With r2SCAN+rVV10, we obtain for trimethylindium on clean Al(111) (molecular adsorption, coverage 0.91 nm⁻²) (remark: this method missed its lab check; at best metastable, as a reacted form is lower in r2SCAN+rVV10) an energy of adsorption, negative when adsorption is favorable of -0.76 eV.

Calculations on Al0.83Sc0.17N, layered hexagonal, buckling suppressed by constraint, La dopant on 2.08% of cation sites (unstressed, disorder represented by a single Al39Sc8LaN48 quasirandom cell) with HSE06 on r2SCAN+rVV10 geometries (remark: not checked against measurements) yield a valence-band-edge shift from the wurtzite phase, referenced to the anions of 1.06 eV and a conduction band minimum relative to that of the wurtzite phase, anion-aligned of -0.17 eV.

With hybrid DFT (HSE06), we obtain for wurtzite Al0.75Sc0.25N with 8.33% La on the cation sublattice (unstressed, disorder represented by a single Al32Sc12La4N48 quasirandom cell) an open-circuit longitudinal sound velocity along the c axis of 8.44 km/s.

With optB88-vdW//r2SCAN+rVV10, we obtain for (cyclopentadienyl)trimethoxohafnium adsorbed on amorphous Ta2O5 with 4.7 OH/nm² (slab cell with a surface area of 1.27 nm²) (remark: not checked against measurements; includes a rearrangement of the surface; one patch of a glass that a learned potential made; the slab has a lower form) a molecular adsorption energy, E(surface + molecule) − E(surface) − E(molecule) of -2.19 eV.

With transition-state theory on r2SCAN+rVV10, we obtain for bis(ethylcyclopentadienyl)ruthenium adsorbed on a full inhibitor layer of butanal (bound by butanal → C4H7O* + ½ H2; 6.1 per nm²) on clean Co(0001) (supercell area 1.47 nm², p_gas = 10 Pa) (remark: not checked against measurements; with estimated vibrations) a log10 θeq of the intact molecule at 250 °C, neglecting reactions of -10.3.

Calculations on indium substituting for tin in a free-standing black-phosphorus-like puckered SnSe monolayer with r2SCAN+rVV10 (remark: not checked against measurements) yield an E_f^0 referenced to solid indium and α-tin of 0.27 eV.

With hybrid DFT (HSE06), we obtain for Li on Zn's site next to N on O's site in InGaZnO4 [P2/m] (Ga and Zn ordered in rows, charge +1, spin 1/2, on the O site with 2 Ga and 2 Zn at a mean 2.03 Å, about C1 symmetry, nucleus: Zn with 4 O at 1.95 to 2.21 Å, 2.34 Å from the atom with the most spin) (remark: this charge is never the stable one; the isotropic part lacks core polarization) an a_iso(⁶⁷Zn) of 9.28 MHz and an axial component (A∥ − A_iso)/2 of the ⁶⁷Zn hyperfine tensor of 3.67 MHz.

With r2SCAN+rVV10, we obtain for tetragonal P42/nmc Hf0.5Zr0.5O2 with N occupying 3.12% of anion sites and compensating V_O on 1.56% of O sites (unstressed, disorder represented by a single Hf16Zr16O61N2 quasirandom cell) (remark: this method missed its lab check) a mean strain-clamped static permittivity, electronic plus ionic of 49.1, a minimum principal value of the static relative permittivity tensor at fixed strain of 19.6, an intermediate principal static dielectric constant (strain-clamped) of 58.7 and a highest principal static k value at fixed strain of 69.2.

Calculations on BN on Al/Ir-terminated IrAl(110) with r2SCAN+rVV10//rev-vdW-DF2 (remark: the same calculation in rev-vdW-DF2 missed its lab check) yield a reaction energy to form it from the gases BH3, NH3 and H2 of -0.80 eV.

With r2SCAN+rVV10, we obtain for a surface Mo atom (bonded to 10 Mo, and to N of the adsorbate; 0.1 Å above the adsorbate-free surface's top heavy atom) beside intact adsorbed NH3 on clean Mo(110) (adsorbed at a surface density of 0.89 × 10¹⁴ per cm²) a lower end of the Mo–Mo bond-length range of 2.74 Å, an upper end of the Mo–Mo bond-length range of 3.16 Å and an interatomic distance of the Mo-N bond (substrate to adsorbate) of 2.29 Å.

With ωB97M-V/C-PCM//B3LYP-D4, we obtain for the aqueous oxidation of the Si-Si bond of SiF-Si across the dimer of a nine-atom cage cut from Si(100) and capped with H (a cluster model of silicon) by peracetic acid (3 further explicit waters, etchant at 1 mol/L, multistep oxidation) (remark: this method missed its lab check) a ΔGRC relative to isolated reactants (T = 25 °C) of 31.0 kJ/mol, an activation free energy ΔG‡ from the isolated reactants to TS1 at 25 °C (H transfer with formation of the Si-O bond) of 77.3 kJ/mol, a G(adduct intermediate) − G(separated reactants) at 25 °C of 77.9 kJ/mol, a G(TS2) − G(separated reactants) at 25 °C (TS2: Si–O formation, Si–Si and O–O cleavage, 2 H transfers) of 85.4 kJ/mol and a product-complex free energy at 25 °C, referenced to the free reactants of -484.2 kJ/mol.

Calculations on one HF molecule in low-density amorphous SiO2 (most favorable site in one cell, center to nearest glass atom 2.54 Å before insertion, shortest contact after insertion 1.64 Å for H–O) with r2SCAN+rVV10 (remark: not checked against measurements; the glass is a bond-switching model) yield an incorporation energy E_inc (free-gas reference, negative means bound) of -0.54 eV and a ΔZPE of dissolution of 0.08 eV.